La_Ru in a Ru(0001)/amorphous Al2O3/Ru(0001) structure (site in the electrode's interface layer (interface 1), CN(O) = 1, CN(Ru) = 9, 10.5×10¹³ cm⁻²) was studied in r2SCAN (remark: one site in one model; only its sign was checked against measurements), where its electron barrier shift (positive for an increase in effective work function) equals 0.18 eV.